Simulation summary

gas-phase dissociation BMe(OtBu)⁺ → BMe⁺ + OtBu by ωB97M-V//ωB97X-D3(BJ) (remark: not checked against measurements) → dissociation energy at 0 K 8.30 eV
YCp3 adsorbed on bare Cu(111), adsorbed as the whole molecule, 1.14 per square nanometre by r²SCAN+rVV10 → shortest bond from adsorbate C to surface Cu 2.58 Å, largest change in Y-C bond length on adsorption -0.039 Å